Crystal & Theory & Bi-C distance (centre to ligand) [Å] & Bi-Cl distance (centre to ligand) [Å] & Intrinsic atomic orbital charge on the central Bi [e] & Bader charge on the central Bi [e] \\
\hline
gaseous BiPhCl2 & PBE0-D3(BJ) & 2.223 & 2.444 & 1.02 & 1.38 \\